First-principles data

## ordered InSb0.75P0.25 (P-43m, no. 215)
r2SCAN+D3(BJ) results
remark: doubtful: the gap is so narrow that the bands may be crossed or inverted
calculated energy band gap: 0.12 eV

## ordered SnS1.25Se0.75 (Cm, no. 8), uniaxially strained by -3% along [010]
PET-OMAD-S+D3(BJ) (machine-learned potential) results
average volume per atom: 21.8 A^3/atom